Relaxed structures from a DFT study of these cases:
- a 2-atom Re cluster on Si(111), with one CH3 on each top Si atom
- a single Re adatom on Si(111), with one CH3 on each top Si atom
- a 3-atom Re cluster on Si(111), with one CH3 on each top Si atom
- a 4-atom Re cluster on Si(111), with one CH3 on each top Si atom
- a 5-atom Re cluster on Si(111), with one CH3 on each top Si atom
- a 6-atom Re cluster on Si(111), with one CH3 on each top Si atom

They can include metastable forms and reference structures, such as a clean host or a free molecule. Learned potentials proposed many of the starting structures, and made any amorphous part.

A slab (C9H36Re4Si54), relaxed in r2SCAN+rVV10 with the first 27 atoms held:
103
Lattice="11.531 0 0 -5.7655 9.9861 0 0 0 29.4" pbc="T T F"
H 1.919 1.111 2
H 5.762 1.111 2
H 9.606 1.111 2
H -0.003 4.44 2
H 3.841 4.44 2
H 7.684 4.44 2
H -1.925 7.769 2
H 1.919 7.769 2
H 5.762 7.769 2
Si 1.919 1.111 3.496
Si 5.762 1.111 3.496
Si 9.606 1.111 3.496
Si -0.003 4.44 3.496
Si 3.841 4.44 3.496
Si 7.684 4.44 3.496
Si -1.925 7.769 3.496
Si 1.919 7.769 3.496
Si 5.762 7.769 3.496
Si 3.841 0.002 4.28
Si 7.684 0.002 4.28
Si 11.528 0.002 4.28
Si 1.919 3.33 4.28
Si 5.762 3.33 4.28
Si 9.606 3.33 4.28
Si -0.003 6.659 4.28
Si 3.841 6.659 4.28
Si 7.684 6.659 4.28
Si 3.841 0.002 6.628
Si 11.528 0.002 6.629
Si 1.919 3.33 6.629
Si 5.76 3.331 6.629
Si 9.607 3.327 6.628
Si 0.001 6.659 6.625
Si 3.839 6.661 6.628
Si 7.684 6.661 6.629
Si 1.917 9.984 6.627
Si -0.002 2.22 7.416
Si 3.84 2.221 7.415
Si 7.682 2.217 7.405
Si -1.922 5.55 7.401
Si 1.919 5.549 7.413
Si 5.761 5.551 7.413
Si -3.846 8.88 7.414
Si -0.005 8.875 7.413
Si 3.84 8.88 7.414
Si -1.905 5.558 9.748
Si -0.001 2.219 9.766
Si 3.839 2.224 9.764
Si 7.681 2.201 9.754
Si 1.923 5.551 9.761
Si 5.746 5.56 9.765
Si -3.846 8.884 9.763
Si -0.001 8.872 9.762
Si 3.837 8.879 9.763
Si 7.691 4.439 10.473
Si 1.922 1.114 10.563
Si 5.754 1.103 10.551
Si 9.608 1.112 10.559
Si 0.004 4.438 10.555
Si 3.836 4.438 10.568
Si -1.928 7.771 10.556
Si 1.92 7.766 10.56
Si 5.763 7.781 10.555
C 7.732 4.435 12.407
C 1.923 1.115 12.468
C 5.74 1.068 12.452
C 9.593 1.128 12.466
C 0.01 4.443 12.461
C 3.813 4.449 12.465
C -1.939 7.743 12.462
C 1.921 7.768 12.465
C 5.749 7.808 12.457
H 8.351 3.595 12.743
H 6.664 4.3 12.72
H 8.128 5.4 12.745
H 6.382 0.274 12.837
H 4.728 0.892 12.823
H 0.628 3.631 12.849
H 2.794 4.355 12.843
H 0.41 5.381 12.85
H -1.334 6.92 12.848
H 4.734 7.693 12.843
H 6.151 8.749 12.836
H 2.501 0.277 12.86
H 10.177 0.299 12.87
H 0.908 1.033 12.86
H 8.577 1.04 12.854
H 2.362 2.034 12.862
H 6.077 2.014 12.889
H 10.024 2.053 12.855
H 4.396 3.629 12.895
H -0.995 4.316 12.867
H 4.231 5.372 12.874
H 2.533 6.956 12.861
H 6.343 6.994 12.884
H -2.954 7.626 12.85
H 0.91 7.649 12.857
H -1.535 8.671 12.871
H 2.321 8.707 12.854
Re 7.104 4.417 14.769
Re 5.804 2.875 15.774
Re 5.878 6 15.799
Re 4.505 4.462 16.665

A slab (C9H36Re4Si54), relaxed in PBEsol with the first 27 atoms held:
103
Lattice="11.531 0 0 -5.7655 9.9861 0 0 0 29.4" pbc="T T F"
H 1.919 1.111 2
H 5.762 1.111 2
H 9.606 1.111 2
H -0.003 4.44 2
H 3.841 4.44 2
H 7.684 4.44 2
H -1.925 7.769 2
H 1.919 7.769 2
H 5.762 7.769 2
Si 1.919 1.111 3.496
Si 5.762 1.111 3.496
Si 9.606 1.111 3.496
Si -0.003 4.44 3.496
Si 3.841 4.44 3.496
Si 7.684 4.44 3.496
Si -1.925 7.769 3.496
Si 1.919 7.769 3.496
Si 5.762 7.769 3.496
Si 3.841 0.002 4.28
Si 7.684 0.002 4.28
Si 11.528 0.002 4.28
Si 1.919 3.33 4.28
Si 5.762 3.33 4.28
Si 9.606 3.33 4.28
Si -0.003 6.659 4.28
Si 3.841 6.659 4.28
Si 7.684 6.659 4.28
Si -0.001 0.003 6.626
Si 3.843 0.003 6.625
Si 7.682 0.003 6.622
Si -1.923 3.33 6.625
Si 1.92 3.329 6.625
Si 5.765 3.326 6.624
Si -3.843 6.659 6.626
Si -0.002 6.658 6.625
Si 3.841 6.656 6.625
Si -0.001 2.221 7.409
Si 3.842 2.221 7.408
Si 7.687 2.22 7.408
Si -1.923 5.548 7.408
Si 1.919 5.548 7.406
Si 5.765 5.546 7.4
Si -3.844 8.879 7.407
Si -0.002 8.877 7.405
Si 3.839 8.878 7.396
Si 5.768 5.526 9.746
Si 3.823 8.887 9.741
Si 0.002 2.22 9.756
Si 3.843 2.217 9.755
Si 7.686 2.22 9.755
Si -1.918 5.549 9.754
Si 1.92 5.546 9.753
Si -3.829 8.885 9.757
Si -0.002 8.88 9.751
Si 5.765 1.111 10.547
Si 9.61 1.115 10.545
Si 0 4.438 10.548
Si 3.84 4.436 10.546
Si 7.697 4.438 10.55
Si 1.915 7.764 10.543
Si 5.757 7.764 10.468
Si 1.921 1.115 10.556
Si -1.914 7.764 10.55
C 9.614 1.097 12.449
C 7.686 4.42 12.45
C 1.905 7.763 12.448
C 5.707 7.765 12.406
C 1.938 1.143 12.458
C 5.763 1.108 12.451
C -0.002 4.44 12.451
C 3.846 4.446 12.451
C -1.892 7.77 12.453
H 5.099 6.906 12.746
H 6.796 7.664 12.718
H 5.268 8.726 12.742
H 5.12 0.305 12.844
H 8.969 0.294 12.84
H 10.631 0.942 12.845
H 6.78 0.956 12.845
H 1.556 2.106 12.831
H 5.387 2.065 12.845
H -0.627 3.623 12.843
H 3.233 3.623 12.849
H 7.035 3.614 12.823
H 1.017 4.308 12.848
H 4.867 4.328 12.847
H -0.402 5.388 12.844
H 3.434 5.39 12.844
H 1.262 6.955 12.83
H -0.866 7.625 12.826
H 1.522 8.718 12.84
H 1.321 0.346 12.908
H 2.958 1.008 12.851
H 9.242 2.053 12.851
H 8.694 4.253 12.862
H 7.326 5.368 12.886
H -2.52 6.97 12.879
H 2.915 7.609 12.861
H -2.268 8.724 12.861
Re 6.379 7.781 14.75
Re -2.637 7.763 16.186
Re -4.272 9.288 16.179
Re 7.166 6.35 16.309

A slab (C9H36Re4Si54), relaxed in rev-vdW-DF2 with the first 27 atoms held:
103
Lattice="11.531 0 0 -5.7655 9.9861 0 0 0 29.4" pbc="T T F"
H 1.919 1.111 2
H 5.762 1.111 2
H 9.606 1.111 2
H -0.003 4.44 2
H 3.841 4.44 2
H 7.684 4.44 2
H -1.925 7.769 2
H 1.919 7.769 2
H 5.762 7.769 2
Si 1.919 1.111 3.496
Si 5.762 1.111 3.496
Si 9.606 1.111 3.496
Si -0.003 4.44 3.496
Si 3.841 4.44 3.496
Si 7.684 4.44 3.496
Si -1.925 7.769 3.496
Si 1.919 7.769 3.496
Si 5.762 7.769 3.496
Si 3.841 0.002 4.28
Si 7.684 0.002 4.28
Si 11.528 0.002 4.28
Si 1.919 3.33 4.28
Si 5.762 3.33 4.28
Si 9.606 3.33 4.28
Si -0.003 6.659 4.28
Si 3.841 6.659 4.28
Si 7.684 6.659 4.28
Si -0.003 0.004 6.636
Si 3.842 0.003 6.636
Si 7.682 0.005 6.634
Si 1.92 3.33 6.637
Si 5.764 3.328 6.636
Si 9.607 3.33 6.636
Si -3.845 6.659 6.636
Si -0.002 6.659 6.636
Si 3.84 6.658 6.637
Si -0.002 2.222 7.431
Si 3.842 2.222 7.431
Si 7.686 2.221 7.434
Si -1.923 5.548 7.428
Si 1.919 5.549 7.431
Si 5.763 5.548 7.424
Si -3.846 8.879 7.425
Si -0.002 8.879 7.427
Si 3.837 8.88 7.42
Si 0 2.223 9.788
Si 3.844 2.221 9.789
Si 7.686 2.22 9.793
Si -1.919 5.548 9.783
Si 1.92 5.548 9.789
Si 5.767 5.531 9.781
Si -3.833 8.886 9.781
Si -0.002 8.882 9.783
Si 3.824 8.887 9.775
Si 5.757 7.768 10.515
Si 1.921 1.115 10.585
Si 5.764 1.111 10.59
Si 9.611 1.114 10.587
Si -0.001 4.441 10.589
Si 3.839 4.439 10.589
Si 7.696 4.44 10.589
Si -1.918 7.766 10.576
Si 1.914 7.766 10.585
C 1.933 1.121 12.496
C 5.763 1.107 12.506
C 9.62 1.101 12.503
C -0.006 4.443 12.505
C 3.847 4.446 12.506
C 7.683 4.445 12.501
C -1.913 7.77 12.487
C 1.907 7.769 12.501
C 5.704 7.771 12.458
H 5.086 6.927 12.804
H 6.77 7.656 12.796
H 5.283 8.73 12.802
H 1.323 0.307 12.916
H 5.134 0.296 12.899
H 9.003 0.281 12.9
H 2.951 0.991 12.889
H 6.78 0.969 12.899
H 10.641 0.98 12.896
H 9.22 2.043 12.905
H 1.536 2.066 12.893
H 5.375 2.056 12.902
H -0.611 3.614 12.898
H 3.246 3.615 12.904
H 7.048 3.638 12.895
H 1.014 4.335 12.902
H 4.868 4.342 12.901
H 8.694 4.31 12.913
H -0.425 5.381 12.897
H 3.423 5.381 12.902
H 7.297 5.392 12.905
H -2.517 6.948 12.899
H 1.279 6.954 12.889
H 2.918 7.635 12.911
H -0.89 7.656 12.876
H -2.322 8.707 12.892
H 1.509 8.716 12.893
Re 6.399 7.767 14.938
Re -2.535 7.731 16.285
Re -4.184 9.265 16.347
Re 7.264 6.299 16.431

A slab (C9H36Re5Si54, net moment 3 μB), relaxed in r2SCAN+rVV10 with the first 27 atoms held:
104
Lattice="11.531 0 0 -5.7655 9.9861 0 0 0 29.4" pbc="T T F"
H 1.919 1.111 2
H 5.762 1.111 2
H 9.606 1.111 2
H -0.003 4.44 2
H 3.841 4.44 2
H 7.684 4.44 2
H -1.925 7.769 2
H 1.919 7.769 2
H 5.762 7.769 2
Si 1.919 1.111 3.496
Si 5.762 1.111 3.496
Si 9.606 1.111 3.496
Si -0.003 4.44 3.496
Si 3.841 4.44 3.496
Si 7.684 4.44 3.496
Si -1.925 7.769 3.496
Si 1.919 7.769 3.496
Si 5.762 7.769 3.496
Si 3.841 0.002 4.28
Si 7.684 0.002 4.28
Si 11.528 0.002 4.28
Si 1.919 3.33 4.28
Si 5.762 3.33 4.28
Si 9.606 3.33 4.28
Si -0.003 6.659 4.28
Si 3.841 6.659 4.28
Si 7.684 6.659 4.28
Si -0.001 0.004 6.631
Si 3.834 0.006 6.63
Si 7.683 0.006 6.633
Si 1.916 3.327 6.63
Si 5.76 3.332 6.633
Si 9.604 3.332 6.633
Si -0.008 6.66 6.633
Si 3.839 6.659 6.633
Si 7.681 6.66 6.633
Si -0.009 2.223 7.426
Si 3.836 2.224 7.427
Si 7.679 2.225 7.428
Si 1.913 5.547 7.417
Si -1.931 5.552 7.428
Si 5.759 5.552 7.428
Si -3.85 8.88 7.427
Si -0.012 8.885 7.415
Si 3.841 8.882 7.419
Si -0.005 2.224 9.779
Si 3.836 2.225 9.779
Si 7.68 2.229 9.78
Si 1.912 5.526 9.768
Si -1.931 5.553 9.781
Si 5.758 5.555 9.781
Si -3.85 8.883 9.78
Si -0.032 8.899 9.765
Si 3.86 8.897 9.771
Si 1.909 7.774 10.464
Si 1.913 1.116 10.581
Si 5.758 1.125 10.585
Si 9.599 1.125 10.584
Si -0.018 4.441 10.585
Si 3.84 4.443 10.583
Si 7.676 4.447 10.583
Si -1.935 7.77 10.584
Si 5.763 7.771 10.587
C 1.882 7.774 12.393
C 1.903 1.111 12.485
C 5.733 1.139 12.488
C 9.595 1.113 12.487
C -0.031 4.415 12.488
C 3.822 4.438 12.486
C 7.668 4.442 12.488
C -1.93 7.773 12.489
C 5.786 7.77 12.488
H 2.545 6.929 12.717
H 0.828 7.624 12.717
H 2.279 8.769 12.718
H 2.514 0.296 12.878
H 6.34 0.343 12.926
H 10.176 0.278 12.883
H 0.889 0.986 12.87
H 4.716 1.018 12.865
H 8.584 1.021 12.89
H 2.299 2.049 12.881
H 10.024 2.036 12.882
H 6.119 2.087 12.869
H 0.57 3.588 12.871
H 4.416 3.609 12.876
H 8.25 3.605 12.88
H -1.049 4.29 12.863
H 2.809 4.334 12.878
H 6.651 4.353 12.874
H 0.367 5.334 12.927
H 4.232 5.363 12.898
H 8.097 5.364 12.884
H -1.341 6.946 12.893
H 6.412 6.958 12.864
H 4.793 7.642 12.93
H -2.944 7.677 12.88
H -1.508 8.699 12.886
H 6.19 8.708 12.874
Re 2.012 7.763 14.626
Re 3.369 6.652 16.41
Re 3.281 8.929 16.444
Re 1.103 6.564 16.641
Re 1.017 8.837 16.675

A slab (C9H36Re5Si54, net moment 3.1 μB), relaxed in r2SCAN+rVV10 with the first 27 atoms held:
104
Lattice="11.531 0 0 -5.7655 9.9861 0 0 0 29.4" pbc="T T F"
H 1.919 1.111 2
H 5.762 1.111 2
H 9.606 1.111 2
H -0.003 4.44 2
H 3.841 4.44 2
H 7.684 4.44 2
H -1.925 7.769 2
H 1.919 7.769 2
H 5.762 7.769 2
Si 1.919 1.111 3.496
Si 5.762 1.111 3.496
Si 9.606 1.111 3.496
Si -0.003 4.44 3.496
Si 3.841 4.44 3.496
Si 7.684 4.44 3.496
Si -1.925 7.769 3.496
Si 1.919 7.769 3.496
Si 5.762 7.769 3.496
Si 3.841 0.002 4.28
Si 7.684 0.002 4.28
Si 11.528 0.002 4.28
Si 1.919 3.33 4.28
Si 5.762 3.33 4.28
Si 9.606 3.33 4.28
Si -0.003 6.659 4.28
Si 3.841 6.659 4.28
Si 7.684 6.659 4.28
Si 3.838 0.003 6.627
Si 7.683 0.009 6.634
Si 1.919 3.337 6.621
Si 5.77 3.331 6.633
Si 9.605 3.328 6.633
Si -3.846 6.661 6.628
Si -0.002 6.657 6.623
Si 3.835 6.657 6.621
Si 5.763 9.985 6.628
Si 0.004 2.221 7.397
Si 3.839 2.228 7.396
Si 7.688 2.223 7.45
Si -1.922 5.55 7.405
Si 1.916 5.551 7.413
Si 5.758 5.555 7.399
Si -3.847 8.878 7.414
Si -0.005 8.875 7.398
Si 3.838 8.873 7.4
Si 0.017 2.229 9.741
Si 3.823 2.235 9.739
Si 5.75 5.556 9.743
Si -0.006 8.848 9.742
Si 3.84 8.851 9.745
Si 7.689 2.218 9.826
Si -1.916 5.549 9.752
Si 1.916 5.545 9.764
Si -3.847 8.876 9.764
Si 5.728 1.085 10.486
Si 9.646 1.083 10.503
Si 7.677 4.473 10.534
Si 1.924 1.11 10.552
Si -0.005 4.436 10.561
Si 3.841 4.446 10.558
Si -1.93 7.763 10.558
Si 1.915 7.762 10.558
Si 5.765 7.766 10.56
C 9.804 1.01 12.408
C 5.603 1.097 12.406
C 7.656 4.706 12.431
C 1.975 1.14 12.46
C 0.002 4.406 12.462
C 3.839 4.501 12.459
C -1.921 7.769 12.466
C 1.863 7.759 12.458
C 5.742 7.808 12.467
H 10.604 0.334 12.708
H 4.581 0.91 12.737
H 5.917 2.146 12.685
H 8.058 5.691 12.665
H 6.319 0.342 12.797
H 8.824 0.627 12.795
H 2.481 2.037 12.823
H 10.019 2.043 12.758
H 0.658 3.617 12.835
H 6.624 4.628 12.795
H 4.169 5.482 12.81
H 0.853 7.539 12.81
H 4.719 7.814 12.85
H 6.242 8.704 12.838
H 2.507 0.27 12.85
H 0.976 1.133 12.895
H 4.505 3.764 12.915
H 8.295 3.908 12.882
H -0.992 4.226 12.882
H 2.837 4.332 12.857
H 0.362 5.351 12.872
H -1.401 6.897 12.867
H 6.252 6.95 12.905
H 2.528 7.001 12.874
H -2.936 7.762 12.869
H -1.421 8.657 12.855
H 2.15 8.722 12.891
Re 6.563 1.673 14.557
Re 8.826 1.745 14.586
Re 7.656 3.978 14.986
Re 6.49 2.705 16.67
Re 8.798 2.813 16.711

A slab (C9H36Re5Si54, net moment 3 μB), relaxed in r2SCAN+rVV10 with the first 27 atoms held:
104
Lattice="11.531 0 0 -5.7655 9.9861 0 0 0 29.4" pbc="T T F"
H 1.919 1.111 2
H 5.762 1.111 2
H 9.606 1.111 2
H -0.003 4.44 2
H 3.841 4.44 2
H 7.684 4.44 2
H -1.925 7.769 2
H 1.919 7.769 2
H 5.762 7.769 2
Si 1.919 1.111 3.496
Si 5.762 1.111 3.496
Si 9.606 1.111 3.496
Si -0.003 4.44 3.496
Si 3.841 4.44 3.496
Si 7.684 4.44 3.496
Si -1.925 7.769 3.496
Si 1.919 7.769 3.496
Si 5.762 7.769 3.496
Si 3.841 0.002 4.28
Si 7.684 0.002 4.28
Si 11.528 0.002 4.28
Si 1.919 3.33 4.28
Si 5.762 3.33 4.28
Si 9.606 3.33 4.28
Si -0.003 6.659 4.28
Si 3.841 6.659 4.28
Si 7.684 6.659 4.28
Si 3.839 -0.001 6.633
Si 7.685 0.002 6.625
Si 1.92 3.332 6.627
Si 5.763 3.33 6.626
Si 9.603 3.327 6.618
Si -0.002 6.658 6.627
Si 3.841 6.659 6.628
Si 7.682 6.662 6.632
Si -5.765 9.984 6.632
Si -0.006 2.223 7.397
Si 3.842 2.22 7.41
Si 7.685 2.22 7.408
Si -1.927 5.543 7.396
Si 5.761 5.547 7.412
Si 1.92 5.55 7.414
Si -3.844 8.879 7.44
Si 0 8.878 7.408
Si 3.839 8.879 7.409
Si -0.023 2.23 9.74
Si -1.928 5.521 9.739
Si 3.855 2.23 9.759
Si 7.686 2.222 9.754
Si 5.763 5.549 9.758
Si 1.922 5.552 9.764
Si -3.855 8.876 9.807
Si 0.015 8.885 9.756
Si 3.838 8.879 9.755
Si 1.909 1.144 10.511
Si 0 4.442 10.55
Si -1.902 7.74 10.499
Si 5.771 1.114 10.552
Si 9.603 1.109 10.553
Si 3.842 4.444 10.562
Si 7.678 4.436 10.558
Si 1.924 7.767 10.563
Si 5.742 7.76 10.562
C 5.817 1.122 12.447
C 1.856 1.257 12.437
C -1.815 7.602 12.419
C 9.627 1.117 12.458
C -0.015 4.444 12.458
C 3.833 4.428 12.469
C 7.662 4.421 12.461
C 5.679 7.732 12.457
C 1.935 7.77 12.468
H 2.263 2.225 12.748
H -1.201 6.741 12.696
H 6.489 0.349 12.824
H 2.514 0.403 12.787
H 0.817 1.121 12.762
H 6.17 2.083 12.826
H 10.019 2.061 12.842
H 6.647 4.261 12.831
H -1.031 4.375 12.849
H -2.884 7.486 12.751
H 4.652 7.622 12.808
H -1.359 8.583 12.755
H 10.247 0.308 12.85
H 4.84 0.923 12.898
H 8.622 0.99 12.863
H 0.549 3.599 12.857
H 4.369 3.561 12.861
H 8.288 3.618 12.854
H 2.812 4.396 12.855
H 4.308 5.324 12.873
H 0.439 5.353 12.857
H 8.016 5.361 12.888
H 2.514 6.93 12.855
H 6.267 6.91 12.869
H 0.928 7.697 12.883
H 6.09 8.646 12.895
H 2.38 8.687 12.856
Re -2.294 8.349 14.566
Re 2.203 0.552 14.783
Re -4.355 8.694 15.907
Re 4.108 0.268 16.044
Re -2.42 8.366 17.072

A slab (C9H36Re5Si54, net moment 3.1 μB), relaxed in PBEsol with the first 27 atoms held:
104
Lattice="11.531 0 0 -5.7655 9.9861 0 0 0 29.4" pbc="T T F"
H 1.919 1.111 2
H 5.762 1.111 2
H 9.606 1.111 2
H -0.003 4.44 2
H 3.841 4.44 2
H 7.684 4.44 2
H -1.925 7.769 2
H 1.919 7.769 2
H 5.762 7.769 2
Si 1.919 1.111 3.496
Si 5.762 1.111 3.496
Si 9.606 1.111 3.496
Si -0.003 4.44 3.496
Si 3.841 4.44 3.496
Si 7.684 4.44 3.496
Si -1.925 7.769 3.496
Si 1.919 7.769 3.496
Si 5.762 7.769 3.496
Si 3.841 0.002 4.28
Si 7.684 0.002 4.28
Si 11.528 0.002 4.28
Si 1.919 3.33 4.28
Si 5.762 3.33 4.28
Si 9.606 3.33 4.28
Si -0.003 6.659 4.28
Si 3.841 6.659 4.28
Si 7.684 6.659 4.28
Si 3.838 0.004 6.623
Si 7.684 0.013 6.633
Si 1.918 3.339 6.617
Si 5.773 3.33 6.631
Si 9.602 3.327 6.631
Si -3.845 6.659 6.625
Si -0.003 6.655 6.62
Si 3.836 6.655 6.619
Si 5.763 9.985 6.624
Si 0.003 2.222 7.387
Si 3.839 2.23 7.384
Si -1.923 5.548 7.401
Si 1.916 5.552 7.407
Si 5.761 5.553 7.394
Si -3.846 8.877 7.402
Si -0.004 8.875 7.385
Si 3.837 8.872 7.389
Si 7.687 2.225 7.456
Si 0.018 2.229 9.729
Si 3.821 2.235 9.724
Si -1.918 5.545 9.748
Si 5.752 5.552 9.737
Si -0.006 8.837 9.725
Si 3.841 8.841 9.732
Si -3.846 8.874 9.749
Si 7.687 2.216 9.834
Si 1.915 5.542 9.755
Si 1.925 1.107 10.535
Si 5.72 1.073 10.463
Si 9.65 1.073 10.481
Si 3.842 4.445 10.548
Si 7.677 4.476 10.544
Si -1.932 7.76 10.543
Si 1.914 7.76 10.546
Si 5.768 7.765 10.546
Si -0.005 4.433 10.552
C 9.826 1.021 12.39
C 1.981 1.136 12.443
C 5.564 1.115 12.379
C 3.835 4.523 12.447
C 7.664 4.761 12.444
C 1.853 7.779 12.446
C 0.018 4.407 12.452
C -1.916 7.78 12.45
C 5.75 7.817 12.452
H 5.818 2.215 12.607
H 8.129 5.738 12.637
H 10.649 0.359 12.701
H 4.538 0.887 12.709
H 10.037 2.089 12.69
H 2.534 0.266 12.832
H 6.343 0.403 12.793
H 8.821 0.622 12.773
H 2.477 2.05 12.806
H 0.727 3.647 12.818
H 6.612 4.742 12.799
H 4.089 5.544 12.775
H 0.848 7.491 12.794
H 4.72 7.786 12.841
H -1.427 8.689 12.832
H 6.223 8.743 12.817
H 0.974 1.111 12.884
H 4.564 3.847 12.929
H 8.278 3.898 12.887
H -0.968 4.173 12.894
H 2.838 4.287 12.851
H 0.339 5.379 12.857
H -1.372 6.913 12.857
H 6.301 6.973 12.894
H 2.572 7.066 12.879
H -2.939 7.758 12.859
H 2.07 8.775 12.871
Re 6.553 1.761 14.394
Re 8.83 1.81 14.409
Re 7.666 4.021 14.859
Re 6.499 2.756 16.538
Re 8.802 2.82 16.567

A slab (C9H36Re5Si54, net moment 3 μB), relaxed in rev-vdW-DF2 with the first 27 atoms held:
104
Lattice="11.531 0 0 -5.7655 9.9861 0 0 0 29.4" pbc="T T F"
H 1.919 1.111 2
H 5.762 1.111 2
H 9.606 1.111 2
H -0.003 4.44 2
H 3.841 4.44 2
H 7.684 4.44 2
H -1.925 7.769 2
H 1.919 7.769 2
H 5.762 7.769 2
Si 1.919 1.111 3.496
Si 5.762 1.111 3.496
Si 9.606 1.111 3.496
Si -0.003 4.44 3.496
Si 3.841 4.44 3.496
Si 7.684 4.44 3.496
Si -1.925 7.769 3.496
Si 1.919 7.769 3.496
Si 5.762 7.769 3.496
Si 3.841 0.002 4.28
Si 7.684 0.002 4.28
Si 11.528 0.002 4.28
Si 1.919 3.33 4.28
Si 5.762 3.33 4.28
Si 9.606 3.33 4.28
Si -0.003 6.659 4.28
Si 3.841 6.659 4.28
Si 7.684 6.659 4.28
Si 3.838 0.004 6.635
Si 7.683 0.01 6.642
Si 11.528 -0.001 6.636
Si 1.919 3.338 6.629
Si 5.77 3.331 6.642
Si 9.603 3.329 6.642
Si -3.846 6.661 6.636
Si -0.003 6.656 6.631
Si 3.836 6.656 6.63
Si 0.003 2.222 7.414
Si 3.839 2.228 7.412
Si -1.923 5.55 7.424
Si 1.916 5.552 7.431
Si 5.76 5.554 7.419
Si -3.847 8.879 7.43
Si -0.005 8.875 7.412
Si 3.837 8.873 7.415
Si 7.686 2.224 7.468
Si 0.016 2.229 9.765
Si 3.824 2.235 9.763
Si -1.917 5.549 9.78
Si 1.916 5.545 9.789
Si 5.753 5.554 9.772
Si -0.006 8.846 9.763
Si 3.841 8.848 9.767
Si -3.847 8.877 9.788
Si 7.687 2.218 9.852
Si 5.728 1.082 10.517
Si 9.643 1.08 10.527
Si 1.924 1.111 10.581
Si -0.005 4.436 10.591
Si 3.841 4.446 10.589
Si 7.68 4.471 10.577
Si -1.93 7.763 10.588
Si 1.914 7.763 10.587
Si 5.766 7.767 10.59
C 9.797 1.027 12.444
C 5.596 1.111 12.442
C 1.972 1.143 12.499
C 0.002 4.413 12.502
C 3.833 4.509 12.499
C 7.652 4.712 12.487
C -1.917 7.776 12.505
C 1.863 7.778 12.497
C 5.744 7.813 12.507
H 5.874 2.179 12.708
H 8.082 5.694 12.72
H 10.603 0.352 12.762
H 8.803 0.661 12.838
H 4.572 0.898 12.778
H 10.021 2.074 12.769
H 6.608 4.66 12.841
H 4.128 5.511 12.846
H 2.515 0.272 12.894
H 6.339 0.384 12.861
H 0.965 1.127 12.935
H 2.473 2.051 12.864
H 0.682 3.636 12.881
H -0.996 4.209 12.923
H 2.83 4.303 12.899
H 0.34 5.376 12.91
H -1.384 6.904 12.91
H 2.563 7.047 12.924
H 6.273 6.957 12.948
H 0.856 7.522 12.855
H -2.939 7.761 12.913
H 4.714 7.802 12.893
H -1.421 8.676 12.892
H 6.233 8.725 12.878
H 2.116 8.765 12.917
H 4.531 3.795 12.963
H 8.267 3.889 12.952
Re 6.563 1.761 14.604
Re 8.843 1.798 14.624
Re 7.678 4.051 15.079
Re 6.507 2.782 16.746
Re 8.834 2.834 16.774

A slab (C9H36Re6Si54, net moment 2 μB), relaxed in r2SCAN+rVV10 with the first 27 atoms held:
105
Lattice="11.531 0 0 -5.7655 9.9861 0 0 0 29.4" pbc="T T F"
H 1.919 1.111 2
H 5.762 1.111 2
H 9.606 1.111 2
H -0.003 4.44 2
H 3.841 4.44 2
H 7.684 4.44 2
H -1.925 7.769 2
H 1.919 7.769 2
H 5.762 7.769 2
Si 1.919 1.111 3.496
Si 5.762 1.111 3.496
Si 9.606 1.111 3.496
Si -0.003 4.44 3.496
Si 3.841 4.44 3.496
Si 7.684 4.44 3.496
Si -1.925 7.769 3.496
Si 1.919 7.769 3.496
Si 5.762 7.769 3.496
Si 3.841 0.002 4.28
Si 7.684 0.002 4.28
Si 11.528 0.002 4.28
Si 1.919 3.33 4.28
Si 5.762 3.33 4.28
Si 9.606 3.33 4.28
Si -0.003 6.659 4.28
Si 3.841 6.659 4.28
Si 7.684 6.659 4.28
Si 3.842 0.006 6.633
Si 7.687 0.001 6.623
Si 11.522 0 6.623
Si -1.93 3.343 6.641
Si 1.917 3.328 6.632
Si 5.755 3.333 6.633
Si -3.839 6.657 6.641
Si -0.014 6.653 6.641
Si 3.838 6.666 6.622
Si -0.013 2.217 7.411
Si 3.835 2.223 7.437
Si 7.677 2.219 7.41
Si 1.92 5.552 7.409
Si 5.754 5.559 7.411
Si -3.853 8.886 7.41
Si 0.001 8.88 7.411
Si 3.837 8.881 7.424
Si -1.93 5.553 7.496
Si -0.015 2.2 9.756
Si 3.834 2.227 9.794
Si 7.676 2.197 9.755
Si 1.937 5.566 9.754
Si 5.738 5.57 9.756
Si -3.872 8.9 9.755
Si 0.018 8.893 9.758
Si 3.837 8.882 9.775
Si -1.932 5.556 9.893
Si 0.041 4.417 10.532
Si 7.624 4.412 10.533
Si -1.931 7.838 10.534
Si 1.905 1.12 10.588
Si 5.754 1.112 10.589
Si 9.591 1.111 10.584
Si 3.837 4.45 10.588
Si 1.92 7.771 10.584
Si 5.756 7.783 10.583
C 0.254 4.251 12.425
C 7.369 4.311 12.425
C -1.903 8.101 12.428
C 1.851 1.133 12.497
C 5.762 1.056 12.497
C 9.515 1.094 12.478
C 3.873 4.479 12.497
C 1.97 7.716 12.479
C 5.768 7.852 12.478
H 1.086 3.587 12.649
H 6.381 3.913 12.647
H -1.742 9.152 12.657
H 8.521 0.791 12.81
H 8.16 3.642 12.829
H -0.7 3.8 12.784
H 0.445 5.269 12.829
H 7.443 5.362 12.786
H 2.715 6.991 12.812
H -1.038 7.497 12.788
H -2.882 7.758 12.827
H 5.997 8.865 12.813
H 6.188 0.119 12.859
H 2.246 0.212 12.924
H 10.228 0.388 12.904
H 4.75 1.137 12.899
H 0.828 1.245 12.861
H 6.349 1.865 12.931
H 2.439 1.959 12.902
H 9.711 2.069 12.932
H 4.303 3.559 12.896
H 2.877 4.586 12.926
H 4.474 5.312 12.864
H 6.513 7.196 12.936
H 1.021 7.419 12.934
H 4.797 7.585 12.896
H 2.245 8.682 12.903
Re -0.733 4.849 14.622
Re 8.381 4.86 14.622
Re -1.932 6.947 14.624
Re -1.942 4.155 16.605
Re -0.729 6.246 16.607
Re -3.147 6.251 16.606
